We ran DFT (r2SCAN) on the silicon vacancy on the Pd/Si-terminated (11-21) face of Pd2Si in the Fe2P structure (top atoms shifted to the lowest form found in the cut's own cell) (remark: not checked against measurements; a lower path may exist; may depend on the cell's size; the crystal distorts easily, so it may depend on the cell) and found that its modulus of the imaginary normal-mode frequency at the saddle-point configuration, jump along [11-2] is 2.1 THz.